NbMo5 (C2/m), (010) surface, 8.9 Å film | GGA-PBEsol (remark: doubtful) | density of states N(E) averaged over approximately E_F ± 0.2 eV: 0.779 states/eV per atom
Al4Ni3Ru(110) surface (P4/mmm), film thickness 10.4 Å | HSE06 hybrid DFT | electron work function: 4.9 eV